Simulation summary

r2SCAN+rVV10 predicts that Pt3P4 [Pc] has a theoretical density of 10.78 g/cc, an energy above the lowest-energy combination of other phases of 57 meV/atom, an E_coh of 5.30 eV/atom and a total DOS at the Fermi energy of 0.11 per eV per atom.